the reaction Ru(cymene)(chd)* → Ru(cymene)* + chd* on Ru(10-15) precovered with 5.9 O per nm² (1.69 nm² cell, chd: 1,3-cyclohexadiene, cymene: p-cymene) was studied in rev-vdW-DF2 (remark: this method missed its lab check on clean surfaces' barriers; the layer rearranges into a higher form than its reference, and a lower one may exist; an adsorbate's ring lies on the surface, and has nearly left its metal; an adsorbed state may be short-lived; it may split as it lands; the barrier may be far too high, as the path may not begin at the reactant's lowest pose; the search may have missed a lower arrangement of the layer), where its activation barrier from the adsorbed reactant equals 0.69 eV. The band of the rock of NH2 bonded to Si (one mode per cell) at the reacting site after the step N-H* + N-HfCl3* → (N)2HfCl2* + HCl (earlier: HfCl4 binds at N-H and loses Cl as HCl) on β-Si$_{3}$N$_{4}$(0001) with NH$_{2}$ and NH coverages of 6.0 and 6.0 nm⁻² (cell covering 1.5 square nanometres) was studied in rev-vdW-DF2 (remark: such values missed their lab check in r2SCAN+rVV10; the product may have lower forms), where its harmonic wavenumber equals 822 cm-1. Within r2SCAN with half a core hole, an O atom (of a hydroxyl; neighbours In at 2.20 Å (which has 6 O), In at 2.22 Å (6 O), In at 2.22 Å (6 O); H at 0.982 Å; 0.98 Å from the defect) at interstitial H (charge +1; as a hydroxyl; nearest metals Zn at 2.4 Å, Zn at 2.4 Å, In at 2.7 Å, In at 2.7 Å and In at 2.7 Å) in amorphous InGaZnO4 of low density (5.24 g/cm³) (1 eV broadening, energy scale calibrated to ZnO's measured peak) (remark: not checked against measurements; a learned potential made the glass) is found to have a peak cross-section of the O K-edge absorption (1st of 2 peaks) of 0.73 Mb and a peak cross-section of the O K-edge absorption (2nd of 2 peaks) of 1.56 Mb. Within HSE06-D3(BJ)//r2SCAN+rVV10, the reaction O-H* + AlMe3 → O-AlMe2* + CH4 (first ligand exchange) on hydroxylated m-HfO$_{2}$ (($\bar{1}$11)) with surface densities of 2.3 terminal OH, 2.3 bridging OH and 2.3 H$_{2}$O per nm² (cell cross-section 1.31 nm² parallel to the surface) (remark: r2SCAN+rVV10 missed its lab check on barriers; other bonds change too) is found to have an activation barrier (from the adsorbed state) of 0.52 eV.